ωB97X-D3(BJ) run on gas-phase reaction Hf(CH3CH(CH3)O)4 + SiH3NHSiH3 → Hf(CH3CH(CH3)O)3(N(SiH3)2) + CH3CH(CH3)OH, second reactant: a molecular model of an imide bridge; surface modeled: silicon nitride finished: Hf-N distance (new bond in the first product) = 2.08 Å, Hf-N Mayer bond order (new bond in the first product) = 0.85, Hirshfeld charge on the Hf in the first product = 0.82 e, H-O distance (new bond in the second product) = 0.96 Å, H-O Mayer bond order (new bond in the second product) = 0.98